Simulation summary

NiAu2Sn4 in R-3m
functional: r2SCAN meta-GGA
number of electrons in occupied 3d states per Ni atom: 8.9
barycentre of the filled part of the Ni 3d band referenced to the Fermi energy: -1.86 eV
number of electrons in occupied 5d states per Au atom: 9.6
barycentre of the filled part of the Au 5d band referenced to the Fermi energy: -5.42 eV
number of electrons in occupied 5s states per Sn atom: 1.6
barycentre of the filled part of the Sn 5s band referenced to the Fermi energy: -7.29 eV

Ca2MgAg2 in P4/mbm
functional: r2SCAN meta-GGA
computed bandgap energy: 0.0 eV

NiPtSe4 in P2/m, #10
functional: HSE06 hybrid DFT
largest absolute integrated magnetization in any Ni atomic sphere: 0.78 μB
largest absolute integrated magnetization in any Se atomic sphere: 0.10 μB

BaPdAuGaSn in P4/nmm, #129
functional: r2SCAN meta-GGA
L*: 83
redness (a*): -3
colour coordinate b*: 9
CIELAB chroma: 10

Y5O4(SeO3)2Cl3 in C2/m, #12
functional: r2SCAN meta-GGA
effective mass of holes in the b direction: 0.71 mₑ
hole effective mass along a: 20 mₑ

Ga2PoSe2 in I41md, #109
functional: r2SCAN+rVV10
electron density-of-states effective mass: 0.87 mₑ
effective density of states in the conduction band at 300 K: 2e+19 cm⁻³
splitting between the lowest and second-lowest conduction bands: 1.03 eV
hole eff. mass: 1.3 mₑ
density-of-states mass md* for holes: 1.9 mₑ
hole effective density of states (Nv) at 300 K: 6.7e+19 cm⁻³

CoRuZnGa in I-4m2, #119
functional: r2SCAN meta-GGA
⟨q_Bader⟩(Co): 0.09 e
⟨q_Bader⟩(Ru): -0.68 e
⟨q_Bader⟩(Zn): 0.27 e
⟨q_Bader⟩(Ga): 0.32 e

CsCrVI6 in P312, #149
functional: r2SCAN+U+rVV10
average electron effective mass: 7.80 mₑ

ScIn2 in I41/amd, #141
functional: r2SCAN meta-GGA
Im ε_inter at ħω = 0.5 eV: 89
Im ε_inter at ħω = 0.75 eV: 55
Im ε_inter at ħω = 1 eV: 37
Im ε_inter at ħω = 1.25 eV: 30
Im ε_inter at ħω = 1.5 eV: 33
Im ε_inter at ħω = 2 eV: 25

Cs2SeBr4 in I4/mmm, #139
functional: r2SCAN+SOC
spin splitting of the valence band: 0.00 meV
linear-in-k valence-band spin-splitting parameter: 0.00 eV Å
spin splitting of the conduction band: 0.00 meV
spin-splitting coefficient αCB: 0.00 eV Å

ScFe2Ge2 in I4/mmm, #139
functional: r2SCAN meta-GGA
real permittivity ε′ at 633 nm: -1.4
ε2 at 633 nm: 18

Ti2MnIr in Fm-3m
functional: r2SCAN meta-GGA
N(EF): 0.20 per eV per atom

Zr5Ge4 in P63/mcm, #193
functional: r2SCAN meta-GGA
volume per atom: 19 A^3/atom

NASICON-type lithium zirconium phosphate in R-3c, #167
functional: r2SCAN meta-GGA
K0: 81 GPa

Li2Mn2OF6 in P-1, #2
functional: r2SCAN+U
magnetization: 0.79 T

LaAg2As2 in I4/mmm, #139
functional: r2SCAN meta-GGA
real permittivity ε′ at 633 nm: 6.7
ε2 at 633 nm: 13